rev-vdW-DF2 run on Bi3ScSb2Te9 (space group P3m1, no. 156) finished: hole mass (harmonic mean over directions) = 0.108 m_e